## glassy Zr0.58Ba0.25Nb0.17O1.84
r²SCAN+rVV10 results
remark: a learned potential made the glass
mass density (ρ): 5.204 g/cm3
modulus of elasticity: 85.0 GPa
mean cationic coordination number ⟨CN⟩: 6.50
mean bond length: 2.303 angstrom
energy of formation from the elements: -3.46 eV per atom

## glassy Se0.68Ge0.16Sb0.16
r²SCAN with HSE06's shift results
remark: a learned potential made the glass; this method failed a lab check: Tauc gap, between like materials
theoretical optical gap E_opt from Tauc extrapolation: 1.61 eV